Calculated properties

formula & space group & method & remark & energy of formation [eV per atom] \\
\hline
InGaBSb₃ & Imm2, #44 & DFT-HSE06 & doubtful: it includes the strain energy of another functional's geometry & 0.1 \\
BaVBiO6 & P312 & AM05 & - & -1.9 \\
MgIn₂ZnF₆ & Fm-3m, #225 & PET-MAD-S 1.6 (machine-learned potential) & - & -2.6 \\
CsMnSe₂ & I-4m2, #119 & BEEF-vdW & - & -0.8 \\
CsLi₂SbBr₆ & R-3, #148 & DFT-PBEsol & - & -1.4 \\
BaCaZnMg & F-43m, #216 & DFT-HSE06 & doubtful: it includes the strain energy of another functional's geometry & -0.1 \\
Mg₂PtAg & Fm-3m, #225 & DFT-PBEsol & - & -0.6 \\
MoSnS4 & I-4 & mBEEF & - & -0.4 \\
Cd2MnI2Cl4 & C2/m & r2SCAN+rVV10 & - & -1.3 \\
TiZnB & P-3m1, #164 & mBEEF & - & -0.5 \\
Hf₃VN₄ & Pmm2, #25 & OFR2 & doubtful: it includes the strain energy of another functional's geometry & -1.7 \\
Li2Al2Se3Te & C2 & SCAN & doubtful: it includes the strain energy of another functional's geometry & -1.1 \\